BaMg₅Sb₄ in P3̄m1, No. 164 | r2SCAN | formation energy from the elements -0.72 eV per atom
Cs₂LiInH₆ in P3̄m1, No. 164 | r2SCANh | formation energy from the elements -0.23 eV per atom
RbTeF₅ in Ima2, No. 46 | r2SCAN | formation energy from the elements -2.57 eV per atom
NbMoO₄ in Cmmm, No. 65 | r2SCAN+U | formation energy from the elements -2.58 eV per atom